Computed values

We ran r2SCAN+rVV10 on the reaction OH* + CF3C2H4SH → C3H4F3S* + H2O on methylated amorphous SiO2 as a model for SiOCH, with 2.8 Si–CH3 nm⁻² and 1.4 OH nm⁻² (A = 1.45 nm² per cell) (remark: one patch of a glass that a learned potential made; the slab may have a lower form) and found that its length of the Si-S bond created by the reaction, measured in the product is 2.11 Å.